First-principles data

hydroxylated (0001) surface of hexagonal La2O3 with 10.0 OH groups per nm², reaction Ru(EtCp)2 → Ru(EtCp)* + EtCp* (Ru(EtCp)2 = bis(ethylcyclopentadienyl)ruthenium), simulation cell cross-section 1.20 nm²
functional: r²SCAN+rVV10
remark: crowded by its periodic images; the saddle covers only part of the step; the slab has a lower form; the surface has many forms, and lower ones may exist
Bader charge of the reacting La atom at the transition state: 2.18 e
Bader charge of the reacting O atom at the transition state: -1.32 e
Bader charge of the reacting Ru atom at the transition state: 0.72 e